Cd5Te4S [R3m] | r²SCAN+rVV10 | effective mass of holes in the a–b plane: 0.51 mₑ | hole effective mass along c: 8.2 mₑ
Cs2RbBi2Br9 [P321] | r²SCAN+rVV10 | effective mass of holes in the a–b plane: 2.5 mₑ | hole effective mass along c: 0.75 mₑ